{"compound": "Ni2PdSn4", "space_group": "R-3m", "system": "pair: Ni Pd", "method": "a learned potential, in random cells that it relaxed and DFT didn't", "ordering energy from a machine-learning potential, with cells relaxed by the potential rather than by DFT [meV atom⁻¹]": 18}
{"compound": "MgZr2H6", "space_group": "P-3m1", "system": "pair: Mg Zr", "method": "a learned potential, in random cells that it relaxed and DFT didn't", "ordering energy from a machine-learning potential, with cells relaxed by the potential rather than by DFT [meV atom⁻¹]": 52}
{"compound": "BiAgCa2Te4", "space_group": "Cmmm", "system": "pair: Ag Ca", "method": "a learned potential, in random cells that it relaxed and DFT didn't", "ordering energy from a machine-learning potential, with cells relaxed by the potential rather than by DFT [meV atom⁻¹]": 49}
{"compound": "Os3RuTi4", "space_group": "Im-3m", "system": "pair: Os Ru", "method": "a learned potential, in random cells that it relaxed and DFT didn't", "ordering energy from a machine-learning potential, with cells relaxed by the potential rather than by DFT [meV atom⁻¹]": 0.0}
{"compound": "AuCuSiTe3", "space_group": "Cc", "system": "pair: Au Cu", "method": "a learned potential, in random cells that it relaxed and DFT didn't", "ordering energy from a machine-learning potential, with cells relaxed by the potential rather than by DFT [meV atom⁻¹]": 4}
{"compound": "Cu2PdCo", "space_group": "P-6m2", "system": "pair: Cu Pd", "method": "a learned potential, in random cells that it relaxed and DFT didn't", "ordering energy from a machine-learning potential, with cells relaxed by the potential rather than by DFT [meV atom⁻¹]": -41}
{"compound": "NaPb2Mn2V3O12", "space_group": "I41/acd", "system": "pair: Na Pb", "method": "a learned potential, in random cells that it relaxed and DFT didn't", "ordering energy from a machine-learning potential, with cells relaxed by the potential rather than by DFT [meV atom⁻¹]": -1}
{"compound": "PtGe2O6", "space_group": "P42/mnm", "system": "pair: Ge Pt", "method": "a learned potential, in random cells that it relaxed and DFT didn't", "ordering energy from a machine-learning potential, with cells relaxed by the potential rather than by DFT [meV atom⁻¹]": 14}
{"compound": "Mo3WAs8Te8", "space_group": "P3m1", "system": "pair: Mo W", "method": "a learned potential, in random cells that it relaxed and DFT didn't", "ordering energy from a machine-learning potential, with cells relaxed by the potential rather than by DFT [meV atom⁻¹]": 0.0}
{"compound": "Cu2DySi2", "space_group": "I4/mmm", "system": "pair: Cu Si", "method": "a learned potential, in random cells that it relaxed and DFT didn't", "ordering energy from a machine-learning potential, with cells relaxed by the potential rather than by DFT [meV atom⁻¹]": 230}